DFT results

hydroxylated monoclinic HfO2(-111), with 2.3 terminal OH and 2.3 bridging OH per nm², O atom (in C3NiO3; bonded to C; one of 3 alike) of the adsorbed product of the step Ni(CO)4 → Ni(CO)3* + CO, coverage 0.76 per nm² by r2SCAN ΔSCF on r2SCAN+rVV10 geometries (remark: its lab check passed, but had no case like this; the product may have lower forms; less sure, as electrons probably drifted into a level that the hole pulls down) -> O 1s core-level binding energy (CLBE, from the surface's pre-adsorption vacuum level, aligned to one measured peak) 538.67 eV, oxygen 1s core-electron binding energy shift (ΔCEBE) from the same level in the substrate 3.47 eV, relaxation contribution to the O 1s chemical shift with respect to the substrate peak 0.97 eV
α-cristobalite SiO2(101) surface with 4.9 single silanol groups per nm², O atom (in C2H6O3P; bonded to P; accepting 2 H bonds from O) of the adsorbed product of the step O-H* + PO(OMe)3 → O-PO(OMe)2* + MeOH, surface concentration Γ = 0.61 nm⁻² by r2SCAN ΔSCF on r2SCAN+rVV10 geometries (remark: its lab check passed, but had no case like this; the product may have lower forms) -> O 1s core-level binding energy (CLBE, from the surface's pre-adsorption vacuum level, aligned to one measured peak) 537.45 eV, oxygen 1s core-electron binding energy shift (ΔCEBE) from the same level in the substrate -0.53 eV, ΔBE_initial(O 1s) vs. substrate peak -0.46 eV, relaxation contribution to the O 1s chemical shift with respect to the substrate peak -0.07 eV
amorphous Al2O3 with 7.2 OH per nm², surface O atom (bonded to H and 2 Al; donating an H bond to O; 2.5 Å below the adsorbate-free surface's top heavy atom) beside the adsorbed product of the step O-H* + TiCl4 → O-TiCl3* + HCl, coverage 0.90 per nm² by PBEsol ΔSCF on r2SCAN+rVV10 geometries (remark: its lab check passed, but had no case like this; one small patch, and a learned potential made the glass; the surface is metastable, as it has a lower form; the product may have lower forms) -> O 1s core-level binding energy (CLBE, from the surface's pre-adsorption vacuum level, aligned to one measured peak) 537.59 eV, oxygen 1s core-electron binding energy shift (ΔCEBE) from the same level in the substrate 1.55 eV
clean monoclinic ZrO2(-111) surface, O atom (bonded to N, and to Zr of the surface) of intact adsorbed N2O, surface concentration Γ = 0.75 nm⁻² by PBEsol ΔSCF on r2SCAN+rVV10 geometries (remark: its lab check passed, but had no case like this; less sure, as electrons probably drifted into a level that the hole pulls down) -> O 1s core-level binding energy (CLBE, from the surface's pre-adsorption vacuum level, aligned to one measured peak) 540.89 eV, oxygen 1s core-electron binding energy shift (ΔCEBE) from the same level in the substrate 5.55 eV